Simulation summary

Al diffusion along the coincidence interface of Cu(111) with N-terminated TiN(111), matched at 4:3 surface cells, rotated by 30°, TiN strained by -2.4% and -2.4%; RPBE (remark: the same calculation in r2SCAN missed its lab check; an idealized interface); energy of substitutional Al above the most favourable Al configuration there 0.00 eV; energy of the Al_Cu–V_Cu pair relative to the most stable Al state there 0.05 eV
Al diffusion along the coincidence interface of Cu(111) with C-terminated 3C-SiC(-1-1-1), matched at 13:9 surface cells, rotated by 13.9°, SiC strained by -1.4% and -1.4%; r2SCAN (remark: this method missed its lab check; an idealized interface); energy of substitutional Al above the most favourable Al configuration there 0.00 eV; energy of the Al_Cu–V_Cu pair relative to the most stable Al state there 0.29 eV